DFT (r2SCAN) predicts that Ca3SiO5 (No. 186) has a constant-volume specific heat capacity at 298 K of 0.733 kJ/(kg K).
hybrid DFT (HSE06) gives Ba3SiS5 (No. 140) an electronic contribution to the dielectric constant of 4.73, a n of 2.17, a n_max − n_min of 0.017, a below-gap reflectance of 0.137 and an electronic polarisability of 31.6 Å³ per formula unit.
hybrid DFT (HSE06) gives CaVO3 (No. 15) an electronic contribution to the dielectric constant of 5.86, a n of 2.42, a n_max − n_min of 0.154, a below-gap reflectance of 0.173 and an electronic polarisability of 7.95 Å³ per formula unit.
HSE06 + spin-orbit coupling predicts that n-type conduction in chalcopyrite CaGeN2 has a thermoelectric power (TEP) at 600 K with doping of 1e+18 per cubic centimetre of -432 μV/K, a thermoelectric power (TEP) at 600 K with doping of 1e+19 per cubic centimetre of -239 μV/K and a thermoelectric power (TEP) at 600 K with doping of 1e+20 per cubic centimetre of -85 μV/K.